Q: What does rVV10 give for Hf3Se2Te4 (P-3m1)?
A: The density is 7.558 g/cm³, the mean distance to the nearest neighbour is 2.848 Å, the lattice constant a is 3.925 Å, the lattice constant c is 19.83 Å and the mean distance from the Hf site to its 6 nearest neighbours is 2.848 Å.

Q: What does r2SCAN give for Sn2C5Si (Pmm2)?
A: The density is 5.178 g/cm³, the mean distance to the nearest neighbour is 1.765 Å, the lattice constant a is 2.630 Å, the lattice constant b is 3.136 Å, the lattice constant c is 12.66 Å and the mean distance from the C site to its 4 nearest neighbours is 1.879 Å.

Task: estimate the r2SCAN result for LaGaPBi (C2221).
Answer: density 7.209 g/cm³, mean distance to the nearest neighbour 2.811 Å, lattice constant a 4.258 Å, lattice constant b 22.70 Å, lattice constant c 4.275 Å and mean distance from the P site to its 2 nearest neighbours 2.517 Å

Q: What does PBEsol give for As2S3 (R-3c)?
A: The density is 3.789 g/cm³, the mean distance to the nearest neighbour is 2.445 Å, the lattice constant a is 6.542 Å, the lattice constant c is 17.45 Å and the mean distance from the As site to its 6 nearest neighbours is 2.576 Å.
As measured, As2S3 (auripigment (orpiment), P21/c) has a density of 3.49 g/cm³.

Task: estimate the HSE06 result for ZnTl3AsSe4 (P1).
Answer: density 6.709 g/cm³, mean distance to the nearest neighbour 2.561 Å, lattice constant a 5.970 Å, lattice constant b 7.255 Å, lattice constant c 7.321 Å and mean distance from the Tl site to its 4 nearest neighbours 2.680 Å

Task: estimate the PBEsol result for YCrGa5 (P4/mmm) (antiferromagnetic order between adjacent (100) planes).
Answer: density 6.590 g/cm³ and mean distance to the nearest neighbour 2.640 Å

Q: What does r2SCAN give for Mg2Pd (Fm-3m)?
A: The density is 4.193 g/cm³, the mean distance to the nearest neighbour is 2.712 Å, the lattice constant a is 6.262 Å and the mean distance from the Pd site to its 8 nearest neighbours is 2.712 Å.

Task: estimate the r2SCAN result for CaCoIn2 (Cmcm).
Answer: density 6.393 g/cm³, mean distance to the nearest neighbour 2.724 Å, lattice constant a 4.296 Å, lattice constant b 10.57 Å, lattice constant c 7.520 Å and mean distance from the Co site to its 9 nearest neighbours 2.822 Å